First-principles data

PBEsol ΔSCF on r2SCAN geometries run on cubic zinc selenide, Li substituting for Zn paired with a H interstitial, charge 0, atom: Se with 1 Li at 2.39 Å and 3 Zn at 2.41 to 2.43 Å, 2.4 Å from the defect (remark: such values missed their lab check, which had only other elements) finished: ΔEB(Se 3d) relative to the perfect crystal = -0.34 eV